ZnIn2S2Se2 [P1], pressure: 8 GPa | PET-OMat-S+D3(BJ) (machine-learned potential) (remark: without LO-TO splitting) | highest zone-center phonon 350 cm⁻¹
Ca4SeTe3 [Cmmm], +1.5% axial strain in the [010] direction | PBEsol | volume 30.0 Å³ per atom
WTiPd4 [P4/mmm] | r²SCAN | resistivity from phonons at 300 K (in the basal plane) 17.90 μΩ cm | resistivity from phonons at 300 K (along c) 49.62 μΩ cm | electron-phonon coupling constant λ 0.578 | electrons' mean free path at 300 K 5.652 nm
Pb2ZnS3 [C2/m] | SevenNet-l3i5 (machine-learned potential) (remark: without LO-TO splitting) | highest zone-center phonon 327 cm⁻¹
LaZrPt2Ge2 [P-3m1] | rev-vdW-DF2 | theoretical band gap 0.00 eV
Ti3TaNb2W3Al3 [Imm2] | r²SCAN | formation energy -0.22 eV per atom
RbLiHgF6 [P312] | r²SCAN | volume 17.3 Å³ per atom
Ta2NbOs3Rh6 [C2/m] | PET-OMAD-S (machine-learned potential) | bulk modulus 281 GPa
Zr4ZnC2Sb [P-6m2] | PBEsol | elastic constant C33 200.9 GPa | elastic constant C44 49.66 GPa | Poisson's ratio (Hill average) 0.314 | longitudinal speed of sound in a polycrystal 5.349 km/s | transverse speed of sound in a polycrystal 2.787 km/s | elastic Debye temperature 361.1 K
Ta4V4AlSn3 [P2/m] | MACE-MPA-0 (machine-learned potential) | transverse speed of sound in a polycrystal 2.781 km/s | elastic Debye temperature 354.0 K
MgO4 [P2/m] | rVV10 | lowest optical phonon at the zone centre (negative if imaginary) 22.80 cm⁻¹
PtPdPb4 [P4/mmm] | PET-OMAD-S (machine-learned potential) | formation energy -0.17 eV per atom
AlBNAs [R3m], -2% biaxial strain parallel to (11-20) | PET-OMAD-S (machine-learned potential) | volume 12.0 Å³ per atom
TaRhCoCu [F-43m] | r²SCAN | density of states within about 0.2 eV of the Fermi level 0.271 states/eV per atom | mean Fermi velocity 4.136 10⁵ m/s
Y3Au2In [P4/mmm] | PET-OMat-S (machine-learned potential) | volume 24.5 Å³ per atom
rutile SnO2 [P42/mnm], +1% biaxial strain in the (100) plane | PBEsol on HSE06 bands + spin-orbit coupling | electron mobility at 300 K (mean over directions) 392.8 cm²/(V s) | electron mobility at 300 K (in the strained plane, on average) 422.3 cm²/(V s) | electron mobility at 300 K (normal to the strained plane) 333.7 cm²/(V s); vs observed: unstrained SnO2 (rutile, P42/mnm): electron mobility 240 cm²/(V s) (single crystal, 300 K, Hall mobility)